{"compound": "Y3Ag3TiS8", "space_group": "R-3m, #166", "method": "HSE06 + spin-orbit coupling", "thermopower S (undoped, a direction, 900 K) [μV/K]": 593, "undoped c-axis Seebeck coefficient at 900 K [μV/K]": 884}
{"compound": "monoclinic arsenic selenide", "space_group": "P21/c, #14", "method": "HSE06 + spin-orbit coupling", "S (undoped, 900 K) [μV/K]": 2}
{"compound": "tantalum dioxide", "space_group": "I41/a, #88", "method": "HSE06 + spin-orbit coupling", "thermopower S (undoped, a direction, 900 K) [μV/K]": -608, "undoped c-axis Seebeck coefficient at 900 K [μV/K]": -320}
{"compound": "ordered ZnTe0.75Se0.25", "space_group": "P-43m, #215", "method": "r2SCAN + spin-orbit coupling", "S (undoped, 900 K) [μV/K]": -390}